Within MACE-MPA-0 (machine-learned potential), substitutional Mn on the Cu site in Al<sub>5</sub>Cu (P-3m1, no. 164) (1 in 4) is found to have a ΔE<sub>sub</sub> of -0.04 eV. Ni substituting for Ir (site 1 of 3) in Ta3Ir5 (Cmmm) (1 in 20) was studied in r2SCAN, where its ΔE<sub>sub</sub> equals 0.69 eV. Substitutional Zn on the Co site in Co<sub>4</sub>IrZr (F-43m, no. 216) (1 in 16) was studied in OFR2 (remark: doubtful: it includes the strain energy of another functional's geometry), where its ΔE<sub>sub</sub> equals -0.05 eV. Within HSE06, substitutional Re on the Mo site in CGa<sub>2</sub>Mo<sub>2</sub> (P6<sub>3</sub>/mmc, no. 194) (1 in 16) (remark: doubtful) is found to have a ΔE<sub>sub</sub> of 0.57 eV.